r²SCAN gives a Zn atom (bonded to 4 O; 3.47 Å from the defect) at an O vacancy (charge 0; the missing O was bonded to 2 Ga and 1 Zn; nearest metals Zn at 1.6 Å, Ga at 1.8 Å, Ga at 1.8 Å, Zn at 3.2 Å and In at 3.4 Å) in a-InGaZnO<sub>4</sub> (cooling rate 270 K/ps) (remark: such values missed their lab check; a learned potential made the glass) a quadrupole coupling C_Q of ⁶⁷Zn of 21.4 MHz and a field-gradient asymmetry η of 0.74.